Simulation summary

* hausmannite (Mn3O4): HSE06 formation energy per atom -2.0 eV per atom; vs experiment: formation enthalpy = -1386.6 kJ/mol (298 K)
* LiPmF4 (space group I41/a): HSE06 (remark: 4f levels left out) calculated energy band gap 10.2 eV
* TlNbO3 (space group I41md): HSE06 calculated energy band gap 1.4 eV
* LuAcO2Cl2 (space group Pmc21): r2SCAN formation energy per atom -3.4 eV per atom
* Rb2KGaF6 (space group Fm-3m): LDA formation energy per atom -3.0 eV per atom
* Gd2MgSiO6 (space group P21/c): r2SCAN total magnetic moment per atom 0.0 μB per atom
* MnNiGa3 (space group P3m1), transition: Curie: PBE linear response, Monte Carlo Curie temperature from linear response 413 K
* RbYTe2 (space group P63/mmc): HSE06 calculated energy band gap 2.0 eV
* ScZr2Cl7 (space group P312): r2SCAN+rVV10 average volume per atom 25 A^3/atom
* Cs3AgC4 (space group R-3m): r2SCAN theoretical density 3.63 g/cm3, ΔE vs. competing phases 295 meV/atom, energy of cohesion 4.17 eV per atom
* BHS2 (space group P21/c), NM calculation: r2SCAN+rVV10 average volume per atom 18 A^3/atom
* GdMg4Pd5 (space group P4/m): r2SCAN average volume per atom 17 A^3/atom
* CrB3C (space group Pmn21): r2SCAN theoretical density 4.53 g/cm3, ΔE vs. competing phases 322 meV/atom, energy of cohesion 5.86 eV per atom, density of states at the Fermi level 0.34 per eV per atom
* CrMoCl6 (space group R-3): PBE maximum local moment m_max 2.91 μ_B, magnetisation μ_0M 0.39 T, ferromagnetic stabilization energy relative to the lowest competing magnetic order 8 meV per magnetic atom
* Ta2VRe (space group Fm-3m), NM calculation: r2SCAN formation energy per atom -0.3 eV per atom
* Ni3SnN (space group Pm-3m): r2SCAN theoretical density 8.87 g/cm3, ΔE vs. competing phases 103 meV/atom, energy of cohesion 4.41 eV per atom, density of states at the Fermi level 0.73 per eV per atom
* Mn3Ge2O8 (space group C2): r2SCAN+U formation energy per atom -2.0 eV per atom
* CuS2 (space group C2): r2SCAN+rVV10 total magnetic moment per atom 0.0 μB per atom
* Sr(ClO2)2 (space group Ccce): r2SCAN total magnetic moment per atom 0.0 μB per atom
* vacancy-ordered double perovskite Rb2SnCl6: PBE total magnetic moment per atom 0.0 μB per atom
* Y2NBr3 (space group C2/m): r2SCAN+D3 average volume per atom 26 A^3/atom
* LiCaAlAs2 (space group P3m1): diffusion Monte Carlo on cohesion (with LDA's fixed nodes, against r2SCAN) diffusion Monte Carlo correction to the cohesive energy -0.08 eV per atom
* CuAuI2 (space group Cmme): r2SCAN+rVV10 calculated dE_g/d ln V 3.64 eV, band gap pressure coefficient -187.5 meV per GPa, calculated direct-gap volume deformation potential a_V 0.52 eV
* Ba2GdBiO6 (space group R-3): r2SCAN theoretical density 7.57 g/cm3, ΔE vs. competing phases -87 meV/atom, energy of cohesion 5.37 eV per atom
* GeTa4O12 (space group I-4): PET-OMAD MLIP-predicted thermal pressure coefficient αK_T at 300 K 0.69 MPa/K
* MnVO3F (space group Cc): r2SCAN+U total magnetic moment per atom 0.8 μB per atom
* Sc2SbS3Br3 (space group P21/m): HSE06 calculated energy band gap 2.2 eV
* Ge2SiO6 (space group C2): r2SCANh total magnetic moment per atom 0.0 μB per atom
* Ta4PtB2 (space group Cmmm): PBE average volume per atom 14 A^3/atom
* Li4VO4F (space group P-1): r2SCAN average volume per atom 11 A^3/atom
* Ca6MgAg2 (space group Immm): r2SCAN formation energy per atom -0.2 eV per atom
* V3AsCl3 (space group R-3m): r2SCAN formation energy per atom -1.1 eV per atom